Simulation summary

Formula, Symmetry, Theory, Remark, Enthalpy of mixing ΔH_mix from the Cmmm end members Ti5W and Hf5W [meV atom⁻¹]
Hf3 Ti2 W1, Cmmm, HISS, doubtful: the cell and its end members may not have kept one structure, 72.65